First-principles data

When Co2N (Pnnm) is calculated with r²SCAN+rVV10, the formation energy is 0.15 eV/atom. When ZrMnO3 (R3c, rhombohedral) is calculated with DFT-r2SCAN, the calculated band gap is 2.87 eV. We ran DFT-r2SCAN on ZrScLiO4 (P2/c, monoclinic) and found that its formation energy is -3.43 eV/atom. When montroydite (HgO) (Pnma) is calculated with r²SCAN+rVV10, the calculated least direct gap is 1.87 eV. We ran DFT-PBE on Na3YI6 (R-3) and found that its density is 3.73 g/cm³, its energy above competing phases is 10 meV/atom and its cohesive energy is 2.87 eV/atom. We ran r²SCAN+rVV10 on Al2InSb3 (Imm2, orthorhombic) and found that its volume is 30.8 Å³/atom. We ran r²SCAN+rVV10 on Sn2OF2 (C2/m) and found that its formation energy is -2.04 eV/atom. We ran DFT-r2SCAN on Na2PdC2 (P4/mmm) and found that its volume is 14.6 Å³/atom. When TlSbSe2 (P21/m, monoclinic) is calculated with DFT-r2SCAN, the calculated least direct gap is 0.49 eV. In experiments on TlSbSe2 (monoclinic, P21), the band gap is 0.82 eV (single crystal). When ScNaRb2Br6 (Fm-3m, cubic) is calculated with r²SCAN+rVV10, the volume is 32.2 Å³/atom. We ran DFT-r2SCAN on Fe2MnSiN4 (Pmn21, orthorhombic) (element: Fe) and found that its range of the isomer shifts of ⁵⁷Fe's sites is 0.00 mm/s and its quadrupole splitting of ⁵⁷Fe is 0.56 mm/s. When VMg2B6 (R-3m, rhombohedral) is calculated with DFT-r2SCAN, the volume is 9.0 Å³/atom.